Calculated properties

| Formula | Space group | System | Method | Result |
|---|---|---|---|---|
| Al | Fm-3m | (100) surface, ending in Al over Al | DFT (r2SCAN) | Al surface-atom displacement along the outward normal, referenced to the slab center -0.07 angstrom |
| (001) La3Ni3Zn surface | No. 63 | outermost layer a half layer of LaNi, subsurface La | DFT (r2SCAN) | La surface-atom displacement along the outward normal, referenced to the slab center -0.20 angstrom; Ni surface-atom displacement along the outward normal, referenced to the slab center -0.90 angstrom |
| TlBF4 | Pnma | (001) surface, ending in F over F and Tl | DFT (r2SCAN) | F surface-atom displacement along the outward normal, referenced to the slab center -0.06 angstrom |
| (100) cubic Laves phase Fe2Gd surface | - | outermost layer a half layer of Gd, subsurface 2 Fe | DFT (r2SCAN) | Gd surface-atom displacement along the outward normal, referenced to the slab center 0.07 angstrom |
| Sr2In3Bi3 | Pmmm | (112) surface, ending in In over Sr2InBi3 | r²SCAN+rVV10 | In surface-atom displacement along the outward normal, referenced to the slab center -0.18 angstrom |
| Cd3Te2Se | Cc | (010) surface, ending in Cd2TeSe over Cd | r²SCAN+rVV10 | Te surface-atom displacement along the outward normal, referenced to the slab center 0.28 angstrom; Cd surface-atom displacement along the outward normal, referenced to the slab center -0.57 angstrom; Se surface-atom displacement along the outward normal, referenced to the slab center 0.15 angstrom |
| CsP7 | Pbcm | (100) surface, ending in P over 2 P | r²SCAN+rVV10 | P surface-atom displacement along the outward normal, referenced to the slab center 0.06 angstrom |
| (101) HfNi4Sb4Ti2 surface | No. 121 | outermost layer a half layer of Sb, subsurface Ni | DFT (r2SCAN) | Sb surface-atom displacement along the outward normal, referenced to the slab center -0.10 angstrom |
| La2O2(O2) | C2/m | (11-1) surface, ending in O over O and La | DFT (r2SCAN) | O surface-atom displacement along the outward normal, referenced to the slab center -0.19 angstrom |
| (110) dittmarite-type KNiPO4·H2O surface | - | outermost layer H (out of KH), subsurface O, H, O, K (out of KH) and Ni | r²SCAN+U | H surface-atom displacement along the outward normal, referenced to the slab center 0.63 angstrom |
| (01-11) Bi2Mg4O9 surface | No. 165 | outermost layer O, subsurface Mg and O | DFT (r2SCAN) | O surface-atom displacement along the outward normal, referenced to the slab center 0.02 angstrom |
| SrMg5P4 | P-3m1 | (10-12) surface, ending in Mg over Mg and P | DFT (r2SCAN) | Mg surface-atom displacement along the outward normal, referenced to the slab center -0.27 angstrom |
| (010) CaGa2Mg2N4 surface | No. 8 | outermost layer CaGa2Mg2N4, subsurface CaGa2Mg2N4 | DFT (r2SCAN) | Ca surface-atom displacement along the outward normal, referenced to the slab center -0.28 angstrom |
| (100) Ba4Br2Si3 surface | No. 14 | outermost layer Br, subsurface Br and Ba | r²SCAN+rVV10 | Br surface-atom displacement along the outward normal, referenced to the slab center -0.28 angstrom |
| CaBiS2F | P4/nmm | (112) surface, ending in CaS over Bi | r²SCAN+rVV10 | S surface-atom displacement along the outward normal, referenced to the slab center -0.03 angstrom; Ca surface-atom displacement along the outward normal, referenced to the slab center -0.59 angstrom |
| (100) FeMoO7V surface | No. 2 | outermost layer O, subsurface O and Fe | r²SCAN+U | O surface-atom displacement along the outward normal, referenced to the slab center -0.06 angstrom |